Calculated properties

When CH$_{3}$CHNCH$_{3}$* dissociation into CH$_{3}$CNCH$_{3}$* + H* on ScSi(010) (Sc/Si termination, c < a < b setting) is calculated with r2SCAN+rVV10//rev-vdW-DF2 (remark: the same calculation in rev-vdW-DF2 missed its lab check; the program warned about an electronic state), the intrinsic activation energy of the surface step, from the adsorbed reactant is 0.69 eV and the energy of the activated complex relative to the reactant in the gas phase is -0.97 eV.